Computed values

| compound | case | theory | remark | common logarithm of the fraction of sites occupied by the intact molecule at equilibrium at 250 °C, disregarding reactions |
|---|---|---|---|---|
| amorphous SiO2 with 4.1 OH per nm² | bis(ethylbenzene)molybdenum adsorbed on a full inhibitor layer of butylphosphonic acid (bound by BuPO3H2 + OH* → PC4H10O3* + H2O; 3.4 per nm²), less one molecule per cell,, 1.45 nm² cell, gas at 10 Pa | transition-state theory on HSE06-D3(BJ)//r²SCAN+rVV10 | not checked against measurements; a better pose may have been missed; one patch of a glass that a learned potential made; the slab has a lower form; with estimated vibrations | -6.4 |
| clean copper (111) surface | HfCl4 adsorbed on a full inhibitor layer of iodoethane (bound by EtI → C2H5* + I*; 2.7 per nm²), less one molecule per cell,, 1.48 nm² surface unit cell, gas-phase pressure of 10 Pa | transition-state theory on rev-vdW-DF2//r²SCAN+rVV10 | not checked against measurements; with estimated vibrations | -4.1 |
| a-Al₂O₃ with a surface OH coverage of 7.2 per nm² | tetrakis(dimethylamido)zirconium adsorbed, 1.11 nm² surface unit cell, gas-phase pressure of 10 Pa | transition-state theory on HSE06-D3(BJ)//r²SCAN+rVV10 | not checked against measurements; crowded by its periodic images; includes a surface proton's move; one patch of a glass that a learned potential made; the slab has a lower form | -0.6 |
| clean tungsten (110) surface | tricarbonyl(trimethylenemethane)ruthenium adsorbed on a full inhibitor layer of 3-hexyne (bound by hexyne → C6H9* + ½ H2; 3.4 per nm²), less one molecule per cell,, 1.48 nm² surface unit cell, gas-phase pressure of 10 Pa | transition-state theory on rev-vdW-DF2//r²SCAN+rVV10 | not checked against measurements; with estimated vibrations | -6.7 |
| O-MoO₂Cl*-bearing amorphous HfO₂ surface with 6.7 OH per nm², made by O-H* + MoO₂Cl₂ → O-MoO₂Cl* + HCl | H2 adsorbed, 1.19 nm² surface unit cell, gas-phase pressure of 10 Pa | transition-state theory on ωB97M-V//r²SCAN+rVV10 | not checked against measurements; one patch of a glass that a learned potential made | -7.3 |
| AlN(0001), with NH2 on three in four of the top Al atoms and NH3 on the rest, carrying the product of Mo(CO)6 → Mo(CO)5* + CO | H2 adsorbed, 1.00 nm² surface unit cell, gas-phase pressure of 10 Pa | transition-state theory on optB88-vdW//r²SCAN+rVV10 | not checked against measurements; the polar slab has an unscreened field | -6.4 |
| amorphous Si₃N₄ with 4.3×10¹⁴ cm⁻² NH₂ and 4.3×10¹⁴ cm⁻² NH | (ethylcyclopentadienyl)(pyrrolyl)ruthenium adsorbed on a full inhibitor layer of acetic acid (bound by AcOH + NH2* → C2H3O2* + NH3; 4.3 per nm²), less one molecule per cell,, 1.16 nm² surface unit cell, gas-phase pressure of 10 Pa | transition-state theory on optB88-vdW//r²SCAN+rVV10 | not checked against measurements; one patch of a glass that a learned potential made; the slab has a lower form; with estimated vibrations | -2.9 |
| clean ruthenium (0001) surface | HfCl4 adsorbed on a full inhibitor layer of (dimethylamino)trimethylsilane (bound by SiMe3(NMe2) → SiC5H14N* + ½ H2; 1.9 per nm²), 1.57 nm² surface unit cell, gas-phase pressure of 10 Pa | transition-state theory on optB88-vdW//r²SCAN+rVV10 | not checked against measurements; it binds more strongly between the inhibitors; rates may be too high at low temperature; with estimated vibrations | -8.5 |
| a-Ta₂O₅ with a surface OH coverage of 4.7 per nm² | tetrakis(dimethylamido)hafnium adsorbed on a full inhibitor layer of butanethiol (bound by BuSH + OH* → C4H9S* + H2O; 3.1 per nm²), less one molecule per cell,, 1.27 nm² surface unit cell, gas-phase pressure of 10 Pa | transition-state theory on ωB97M-V//r²SCAN+rVV10 | not checked against measurements; one patch of a glass that a learned potential made; the slab has a lower form; with estimated vibrations | -4.1 |
| a-WO₃ with 4.1 OH/nm² (W native oxide model) | tetrakis(dimethylamido)hafnium adsorbed on a full inhibitor layer of bis(dimethylamino)dimethylsilane (bound by SiMe2(NMe2)2 + 2 H* → SiC4H13N* + C2H7N; 2.0 per nm²), less one molecule per cell,, 1.46 nm² surface unit cell, gas-phase pressure of 10 Pa | transition-state theory on optB88-vdW//r²SCAN+rVV10 | not checked against measurements; one patch of a glass that a learned potential made; with estimated vibrations | -4.5 |